Simulation summary

According to r²SCAN+rVV10, hydroxylated monoclinic HfO₂ (001) surface with 7.6 bridging OH/nm², after uptake of 3.8 HCl/nm² (1.05 nm² cell) has a number of broken back bonds in the cell of 0.0. According to RPBE + Boltzmann transport, L11 PtCu [R3̄m] (remark: the same calculation in r2SCAN missed its lab check) has a phonon-limited resistivity at 373 K (along a) of 4.13 μΩ cm, a phonon-limited resistivity at 373 K (along c) of 6.35 μΩ cm and a phonon-limited resistivity at 373 K (averaged over directions) of 4.67 μΩ cm. According to r²SCAN+rVV10//rev-vdW-DF2, the dissociation of adsorbed SiHCl₃ into adsorbed SiCl₃ and H on Rh(111) (remark: the same calculation in rev-vdW-DF2 missed its lab check; it probably has a faster way to split; no saddle, as the path falls straight to the products; the slab's lower magnetic state isn't used) has an energy of the proposed path's top above the adsorbed reactant of 0.15 eV and an energy of the proposed path's top relative to the gas-phase reactant of -0.62 eV. At the r²SCAN-D4//ωB97X-D3(BJ) level, the gas-phase ion-pair formation e⁻ + Zr(NMe2)2(OH) → Zr(NMe2)2⁺ + OH⁻ + e⁻ (remark: not checked against measurements) shows a thermochemical threshold energy at 0 K of 9.32 eV. According to harmonic transition-state theory on optB88-vdW//rev-vdW-DF2, the reaction Ti(NH2)(HI)* → Ti(NH2)* + HI* on N/Ti-terminated TiN(100) (remark: the same calculation in rev-vdW-DF2 missed its lab check on barriers) has a log10 of the forward rate constant in s⁻¹ (200 °C) of 6.0, a log10 of the forward rate constant in s⁻¹ (300 °C) of 7.3 and a log10 of the forward rate constant in s⁻¹ (400 °C) of 8.3. According to ωB97M-V//ωB97X-D3(BJ), gaseous TeMe(vinyl) (name: methyl(vinyl)tellurium) (remark: not checked against measurements; the ion is at best metastable) has an adiabatic electron affinity (the anion is in loosely held pieces) of -0.20 eV and an anion vertical detachment energy (the anion is in loosely held pieces) of 1.99 eV. According to ωB97M-V//ωB97X-D3(BJ), the gas-phase ion-pair formation e⁻ + BCl2(OMe) → BCl2⁺ + OCH3⁻ + e⁻ (remark: not checked against measurements) has a thermochemical threshold energy at 0 K of 11.60 eV. At the CCSD(T)//ωB97X-D3(BJ) level, bond scission in a free C₂F₃Br molecule to form CFBr and CF₂ (parent molecule: bromotrifluoroethylene) (remark: not checked against measurements) shows a bond dissociation energy at 0 K of 3.50 eV. According to DD-PBE0, one added water molecule (whole or as two hydroxyls) in amorphous InGaZnO4 (cooled at 270 K/ps) (at a site beside a void where it rests at charge 0 as two hydroxyls, with O bonded to Ga at 1.97 Å, In at 2.31 Å, In at 2.33 Å, and O bonded to Ga at 1.94 Å, In at 2.22 Å, Fermi level at the conduction band minimum, against water vapour) (remark: a learned potential made the glass; not checked against measurements, and a related check on crystals missed; without dispersion; one site in one model) has a formation energy (charge 0) of -1.04 eV. According to B2GP-PLYP-D3(BJ)//ωB97X-D3(BJ), the dipolar dissociation (DD) channel e⁻ + ZrOI₂ → O⁻ + [ZrI₂]⁺ + e⁻ (gas phase) (remark: not checked against measurements) has a thermochemical threshold energy at 0 K of 13.30 eV. According to r²SCAN+rVV10, monolayer GaSe-type AlTe on a polar monolayer of α-In2Se3 (1×1 on 1×1 cells, the polar layer strained to fit, the polar layer's dipole away from GaSe-type AlTe, which lies on its sixfold side) (remark: not checked against measurements) has an interlayer binding energy of 15.98 meV/Å², an interlayer spacing between the facing atomic planes of 3.240 Å, an electrostatic potential step (vacuum above minus below) of -1.001 V and an electron transfer from the polar layer to GaSe-type AlTe of -7.70 ×10¹² cm⁻². According to rev-vdW-DF2, the reaction SiBr3Cl* → SiBr2Cl* + Br* on Si-terminated C54-TiSi2(111) has a Si-Br distance in the transition state (breaking bond) of 2.44 Å, a magnitude of the transition state's imaginary frequency (rigid slab) of 67 cm-1, a net Bader charge on the adsorbate in the transition state of -0.33 e and a zero-point correction to the forward barrier of -0.02 eV.